First-principles data

Task: estimate the HSE06 result for an Y_In center in chalcopyrite copper indium diselenide (substitution level 1/8) (remark: doubtful: it includes the strain energy of another functional's geometry).
Answer: substitution energy -2.56 eV

Q: What does PBEsol give for a Zn_Au center in AuLaO3 in No. 11 (substitution level 1/6)?
A: The substitution energy is -0.90 eV.